AM05 run on Y2ZrZn3 (P-3m1), (10-10) surface, 16.8 Å film (remark: doubtful: it includes the strain energy of another functional's geometry) finished: specific surface energy = 1.60 J/m2
r2SCAN+D3(BJ) run on Zr2BrCl5 (Amm2), S substituting for Cl (site 1 of 3), 1 in 20 (remark: doubtful: a missing or small moment may come from starting with too little spin, or none) finished: calculated E_LUMO − E_HOMO = 0.000 eV
vdW-DF2 run on SiO2 (Im-3m), neutral O vacancy (site 1 of 2), 24-atom cell, Si-rich finished: formation enthalpy = 1.51 eV
TM run on rhombohedral MgMoF6 (R-3) (remark: doubtful: the average over energy may be far from the value at the Fermi level itself, and can even change the other way) finished: mean density of states in a window of roughly ±0.4 eV centred on E_F = 0.502 states/eV per atom
PET-OMat-S (machine-learned potential) run on monoclinic ordered Sn0.5Si3.5C (Cm), V(Si)⁰ (site 7 of 7), 30-site supercell, all Δμ = 0 relative to the elemental phases finished: formation enthalpy = 2.19 eV
hybrid DFT (HSE06) run on triclinic Ga3AlAsSb3 (P1), Te(Sb) (site 2 of 3), site fraction 1/12 finished: calculated largest gap near E_F = 0.311 eV, calculated E_LUMO − E_HOMO = 0.000 eV
PET-OMAD-S (machine-learned potential) run on rhombohedral TaNb5C3 (R3), Ta(i)⁰, 36-site supercell, all Δμ = 0 relative to the elemental phases finished: formation enthalpy = 6.00 eV
optB86b-vdW run on hexagonal MnSn (P6/mmm), (10-11) facet, 7.4 Å thick film finished: work function = 4.48 eV
TM run on orthorhombic GaAlNAs (P2221), (110) facet, 3.6 Å thick film finished: E_vac − E_CBM = 3.24 eV
PBEsol+DMFT run on trigonal IrNi3Se8 (P-3m1), nanosheet, thickness 1 layer finished: largest long-lived d-shell local moment in the paramagnetic state = 0.032 μB, maximum equal-time d-shell moment = 1.086 μB, quasiparticle mass enhancement = 1.022
HSEsol run on cubic silver tetracyanoborate (AgBC4N4) (P-43m) finished: calculated largest gap near E_F = 5.981 eV, calculated E_LUMO − E_HOMO = 5.981 eV
DFT (r2SCAN) run on orthorhombic Sc2ZnN (Cmcm), (110) facet, 9.3 Å thick film finished: mean density of states in a window of roughly ±0.2 eV centred on E_F = 0.666 states/eV per atom
hybrid DFT (HSE06) run on tetragonal BeCdSe2 (I-42d), (110) facet, 8.0 Å thick film finished: ionization potential (IP) = 6.50 eV
mBEEF run on tetragonal AuAg3 (I4/mmm), V(Ag)⁰ (site 2 of 2), 32-atom cell, Au-rich growth conditions (remark: doubtful: it includes the strain energy of another functional's geometry) finished: formation enthalpy = 0.62 eV
rVV10 run on monoclinic AlSCl (P21/m), H(i)⁰, 48-site supercell, all Δμ = 0 relative to the elemental phases finished: formation enthalpy = 1.89 eV
HSEsol run on monoclinic SnGe4C (Cm), In(Ge) (next to 1 C), x_In = 4.17% finished: mean density of states in a window of roughly ±0.4 eV centred on E_F = 0.084 states/eV per atom